{"formula": "SnHf2GeO8", "sg": "Immm, no. 71", "xc": "r2SCAN0", "computed band gap [eV]": 4.91}
{"formula": "MnMoWV", "sg": "P-43m, no. 215", "xc": "MACE-MPA-0 (machine-learned potential)", "transverse speed of sound in a polycrystal [km/s]": 2.945, "elastic Debye temperature [K]": 406.0}
{"formula": "α-NiMoO4", "sg": "C2/m", "case": "+1.6% biaxial strain in the (100) plane", "xc": "B3PW91", "net moment [μB per atom]": 0.33}
{"formula": "BaZn2Si", "sg": "P63/mmc", "xc": "GGA-PBEsol", "energy of formation [eV per atom]": -0.18}
{"formula": "HfV2SiC4", "sg": "P3m1", "xc": "GGA-PBEsol", "density of states within about 0.2 eV of the Fermi level [states/eV per atom]": 0.631}
{"formula": "PdNiIn2Bi", "sg": "P3m1", "case": "+2.25% biaxial strain in the (10-10) plane, other dimensions held", "xc": "r²SCAN", "mean distance to the nearest neighbour [Å]": 2.783, "shortest distance from In to its first shell of neighbours [Å]": 2.749, "longest distance from In to its first shell of neighbours [Å]": 3.337}
{"formula": "AlZn2AgTe4", "sg": "I-42m, no. 121", "xc": "r²SCAN", "lattice constant a [Å]": 6.231, "lattice constant c [Å]": 12.21, "density [g/cm³]": 5.435, "mean distance to the nearest neighbour [Å]": 2.656}
{"formula": "C38H22", "sg": "P2_1/c, no. 14", "case": "at 1 GPa", "xc": "TASK", "remark": "doubtful", "mean electron mass [electron masses]": 3.28}
{"formula": "Li3In2", "sg": "R-3m", "case": "+1% biaxial strain in the (0001) plane", "xc": "PBEsol+D3(BJ)", "computed band gap [eV]": 0.00}
{"formula": "PdNiPt5Si2", "sg": "I-4m2, no. 119", "case": "-0.5% biaxial strain in the (001) plane", "xc": "r²SCAN", "strain normal to the (001) plane [%]": 0.701}
{"formula": "CrAu3", "sg": "Pm-3m", "case": "spins 120° spiral", "xc": "HSE", "net moment [μB per atom]": 0.00}
{"formula": "Ta2Co5NiAl4", "sg": "I4/mmm", "xc": "GGA-PBEsol", "density of states within about 0.4 eV of the Fermi level [states/eV per atom]": 0.605, "shear modulus (Hill average) [GPa]": 107.7, "Young's modulus (Hill average) [GPa]": 275.4, "elastic constant C11 [GPa]": 338.1, "elastic constant C12 [GPa]": 128.5, "elastic constant C13 [GPa]": 152.8}